Ni on a Si site at the Si-terminated NiSi2(111)/N-terminated TiN(111) coincidence interface, Si replaced by an antisite 3.2 Å from the interface, coverage one antisite per 0.88 nm², 7 and 12 surface cells matched, relative rotation 10.9°, TiN strained -2.8% and -2.8%
functional: r2SCAN
remark: not checked against measurements; an idealized interface, with no sites tried inside the TiN
segregation energy from a substitutional site in bulk NiSi2 (negative if bound): 1.04 eV

substitutional Mn on the Ni sublattice at the Σ5 (210)/[001] STGB in fluorite NiSi2, solute on the Ni site 1.9 Å away from the interface plane, boundary area of 1.30 nm² per solute atom
functional: r2SCAN
remark: not checked against measurements
segregation energy from a substitutional site in bulk NiSi2 (negative if bound): 0.32 eV